| crystal | space group | functional | states at the Fermi level [per eV per atom] |
|---|---|---|---|
| LaHfNi₂Al₄ intermetallic | Amm2, orthorhombic | r2SCAN | 0.40 |
| FePt₂ intermetallic | Immm, orthorhombic | r2SCAN | 0.57 |
| Ag₂SbTeS₄ | C2/c, monoclinic | r2SCAN | 0.37 |
| Ca₃Au₃Ga intermetallic | C2/m, monoclinic | r2SCAN | 0.54 |
| NbRhB3 | Cmcm | r2SCAN | 0.23 |
| HfTi2Zn3 | P-3m1 | r2SCAN | 0.24 |
| LaScSn intermetallic | I4/mmm, tetragonal | r2SCAN | 0.55 |
| Ca₂MgRuO₆ (calcium magnesium ruthenium oxide) | C2/m, monoclinic | r2SCAN | 0.42 |
| SrCa₂Sn₄ intermetallic | C2/c, monoclinic | r2SCAN | 0.20 |
| HfZn₂Al intermetallic | P4/mmm, tetragonal | r2SCAN | 0.27 |
| Zr₂Pd₉Bi intermetallic | P4/mmm, tetragonal | r2SCAN | 0.32 |
| Mg₂SnS (magnesium tin sulfide) | R3̄m, rhombohedral | r2SCAN | 0.12 |